Computed values

With r²SCAN, we obtain for LiMn2Al8 in Cm an E_f of -0.16 eV/atom.
With r²SCAN, we obtain for Ta5Sb4 in I4/m a shear modulus of 58 GPa and a tensile modulus of 148 GPa.
With HSE06 with spin-orbit coupling, we obtain for wolframite-type ScTaO4 an Eg (HSE06+SOC) of 5.80 eV and a HSE06 topological band gap of 0.00 eV.
With r²SCAN+rVV10, we obtain for the (103) surface of AgInSnS4 in Imma (remark: may be polar) a surface energy of 0.75 J/m^2.